{"compound": "hexagonal InAgAu", "space_group": "No. 194", "method": "PBEsol", "ΔHf [eV/atom]": -0.05}
{"compound": "hexagonal WAsI", "space_group": "No. 187", "method": "rev-vdW-DF2", "ΔHf [eV/atom]": 0.35}